Simulation summary

formula; symmetry; case; method; remark; result
orthorhombic Al₄CO₄; Cmc2₁, orthorhombic; +0.5% biaxial strain in the (001) plane; MS-PBEl; -; "energy relative to the unstrained cell 0.420 meV/atom; mean in-plane stress, positive in tension 1.236 GPa"
monoclinic Sr₂HfPtO₆; C2/m, monoclinic; +3% biaxial strain in the (001) plane, other dimensions held; DFT (PBEsol); -; "energy relative to the unstrained cell 26.15 meV/atom; mean in-plane stress, positive in tension 10.27 GPa"
ScGaN2; Cm; -1% uniaxial strain along [010]; DFT (PBEsol); -; "energy relative to the unstrained cell 0.751 meV/atom; uniaxial stress, positive in tension -1.964 GPa"
tetragonal Cu₂HgSnS₄; I-42m, tetragonal; -1% uniaxial strain along [110]; vdW-DF; -; "energy relative to the unstrained cell 0.431 meV/atom; uniaxial stress, positive in tension -0.581 GPa"
tetragonal Mg₅SSe₄; I4/mmm, tetragonal; -0.75% biaxial strain in the (001) plane; DFT (PBEsol); -; "energy relative to the unstrained cell 1.090 meV/atom; mean in-plane stress, positive in tension -1.161 GPa"
monoclinic Mg₈SeSTe₆; Pm, monoclinic; -2% uniaxial strain along [010]; PET-MAD-S 1.6+D3(BJ) (machine-learned potential); -; "energy relative to the unstrained cell 1.610 meV/atom; uniaxial stress, positive in tension -0.846 GPa"
4H-SiC; P63mc; -3.6% biaxial strain in the (0001) plane, other dimensions held; SCAN+rVV10; -; "energy relative to the unstrained cell 57.94 meV/atom; mean in-plane stress, positive in tension -26.96 GPa"
hexagonal NaYO₂; P6₃/mmc, hexagonal; -1% uniaxial strain along [11-20]; r2SCAN+SOC; -; "energy relative to the unstrained cell 0.925 meV/atom; uniaxial stress, positive in tension -2.125 GPa"
CsCaP; P4/nmm; -0.5% biaxial strain in the (001) plane; optB88-vdW; -; "energy relative to the unstrained cell 0.247 meV/atom; mean in-plane stress, positive in tension -0.241 GPa"
orthorhombic NiGe; Pnma, orthorhombic; +3% uniaxial strain along [010]; rev-vdW-DF2; doubtful; energy relative to the unstrained cell 2.646 meV/atom
delafossite CuInO2; R-3m; +0.75% uniaxial strain along [11-20]; DFT (PBEsol); -; "energy relative to the unstrained cell 0.307 meV/atom; uniaxial stress, positive in tension 0.960 GPa"
monoclinic CsLiSnBr₄Cl₂; C2, monoclinic; -1% biaxial strain in the (001) plane; SG4; -; "energy relative to the unstrained cell 0.547 meV/atom; mean in-plane stress, positive in tension -0.210 GPa"